First-principles data

DFT (PBEsol) gives In2MnTiTe4 (I-42m) a magnetization M of 0.00 μB per atom.